hexagonal Sc2GeN (P63/mmc, #194)
functional: LDA
electronic density of states near the Fermi level (within about 0.2 eV): 0.289 states/eV per atom

CdSiP2 (I-42d), +3.6% uniaxial strain along [110]
functional: RS-DDH
computed direct gap Eg,dir: 1.676 eV
lab value: unstrained CdSiP2 (I-42d): smallest direct gap 2.65 eV (298 K)

Ga3AsSb2 (P3m1), on the lattice of Al3AsSb2
functional: r2SCAN
electronic density of states near the Fermi level (within about 0.2 eV): 0.022 states/eV per atom

trigonal Cd2Zn3 (P-3m1, #164)
functional: PET-MAD-S 1.6 (machine-learned potential)
remark: doubtful: the cell is unstable against strain in DFT
c11: 82.26 GPa
c12: 56.27 GPa
c13: 41.21 GPa
c33: 112.0 GPa
c44: -23.65 GPa

monoclinic lithium triniobate (Cm, #8), 2 GPa
functional: r2SCAN
remark: without LO-TO splitting
highest optical phonon frequency at Γ: 974 cm⁻¹

YPt2Al (R-3m)
functional: PBEsol
ρ × λ (directional average): 10.47 10⁻¹⁶ Ω m²
basal-plane ρλ: 8.982 10⁻¹⁶ Ω m²
Voigt-Reuss-Hill Poisson ratio ν_VRH: 0.335
longitudinal sound velocity vl (polycrystalline): 3.943 km/s
aggregate shear-wave velocity VS: 1.965 km/s
Debye temperature from elastic constants: 247.8 K

B3N2As (P3m1), at 6 GPa
functional: GFN1-xTB (tight binding)
volume: 8.2 Å^3/atom

tetragonal KAuO (I4/mmm, #139)
functional: AK13
computed bandgap energy: 2.63 eV

orthorhombic La2Ni2Ga (Immm, #71), fixed Y2Ni2Ga cell
functional: HISS
computed bandgap energy: 0.00 eV

TaNbAg (P4/nmm)
functional: PET-MAD-S 1.6 (machine-learned potential)
K0: 134 GPa

Ba2PdAuP2 (P-6m2), at 2 GPa
functional: MACE-MPA-0 (machine-learned potential)
volume: 24.5 Å^3/atom

tetragonal Cd2GeS4 (I-4, #82)
functional: r2SCAN
remark: doubtful
reciprocal of the direction-averaged inverse hole effective mass: 1.188 m_e

tetragonal Mg2Y3Ag (P4/mmm, #123)
functional: r2SCAN
volume: 26.3 Å^3/atom

trigonal MgIr2ZnGa2 (P-3m1, #164)
functional: PET-MAD-S 1.6 (machine-learned potential)
lowest optical phonon frequency at Γ (imaginary shown as negative): 82.04 cm⁻¹

monoclinic ZrVSi2O7 (C2, #5)
functional: HSE06
remark: doubtful: it includes the strain energy of another functional's geometry
heat of formation: -3.01 eV atom⁻¹

BaTiN2 (I-42d)
functional: optB86b-vdW
heat of formation: -1.45 eV atom⁻¹

tetragonal SrAgBi (I41md, #109), 4 GPa
functional: r2SCAN
relative volume change: -7.846 %

hexagonal Cu3Al (P63/mmc, #194)
functional: r2SCAN
resistivity ρ at 300 K: 4.3 uOhm cm

hexagonal La2Ni3Ge (P-6m2, #187)
functional: SevenNet-l3i5 (machine-learned potential)
K0: 92 GPa

monoclinic Sb2AsS2 (C2/m, #12), 3 GPa
functional: LDA
computed bandgap energy: 0.00 eV

chalcopyrite copper gallium ditelluride, +1.5% uniaxial deformation along [001], cell otherwise fixed
functional: r2SCAN
remark: without LO-TO splitting
highest optical phonon frequency at Γ: 202 cm⁻¹

rhombohedral Mg2Cd3SSe4 (R3m, #160), biaxial ε∥ = -1.5%, (0001) plane
functional: PET-MAD-S 1.6 (machine-learned potential)
volume: 26.6 Å^3/atom

monoclinic SnZnSeTe (Pm, #6)
functional: HSE06
computed direct gap Eg,dir: 0.452 eV
reciprocal of the direction-averaged inverse hole effective mass: 0.136 m_e
Hill-averaged shear modulus GH: 12.83 GPa
aggregate Young's modulus Y (VRH): 31.05 GPa
Voigt-Reuss-Hill Poisson ratio ν_VRH: 0.210
longitudinal sound velocity vl (polycrystalline): 2.583 km/s

rhombohedral Cs3RhF6 (R-3, #148)
functional: PET-MAD-S 1.6 (machine-learned potential)
volume: 21.2 Å^3/atom